Calculated properties

LAK on r2SCAN geometries run on amorphous In-Ga-Zn-O (In:Ga:Zn = 1:1:2), O atom (bonded to 1 In, 1 Ga and 1 Zn; 3.31 Å from the defect) at interstitial H (charge -1; as H on metal; nearest metals Zn at 1.8 Å, In at 1.9 Å, Zn at 2.9 Å, Ga at 3.0 Å and Zn at 3.2 Å) (remark: such values missed their lab check; a learned potential made the glass; usually not the lowest form at this charge) finished: nuclear quadrupole coupling constant C_Q of ¹⁷O = 4.57 MHz